{"formula": "CrSeTe", "sg": "#156", "case": "applied [0001]–[11-20] shear of +1.5%", "xc": "GGA-PBEsol", "magnetic moment [μB/atom]": 0.78}